Calculated properties

[HSE] 4H-carborundum, interstitial C, 4H polytype, charge 0, spin 1, about Cs symmetry, nucleus: C with 1 C at 1.36 Å and 2 Si at 1.78 Å, part of the defect and with the most spin: ¹³C hyperfine A-tensor eigenvalue closest to zero = -1.69 MHz, principal ¹³C hyperfine coupling constant of intermediate magnitude = -14.3 MHz, ¹³C hyperfine principal value A_zz (largest in magnitude) = 70.7 MHz, core contribution to A_iso(¹³C) = -37.7 MHz